DFT (LDA) gives a sheet of ordered PbS0.5Se0.5 (-1% uniaxial strain in its plane, at right angles to a shortest lattice vector) (remark: doubtful: it includes the strain energy of another functional's geometry) an energy relative to the unstrained structure of -3.077 meV atom⁻¹. SevenNet-0 (machine-learned potential) gives Sr2RuSnO6 (I4/m) (at 2.5 GPa) a V/N of 13.1 Å3/atom. DFT (LDA) predicts that lithium titanium tungsten fluoride (Li2TiWF12) (R-3m, No. 166) (-3% biaxial strain in the (0001) plane) (remark: doubtful) has an electron band mass of 5.90 m_0. GFN1-xTB (tight binding) predicts that a sheet of NbWS2Se2 (+1.5% biaxial strain in its plane) has a DOS near E_F (about ±0.2 eV) of 0.801 states/eV per atom, an energy relative to the unstrained structure of 4.297 meV atom⁻¹ and a mean in-plane stress (σ_xx + σ_yy)/2 (negative in compression) of 1.313 N/m.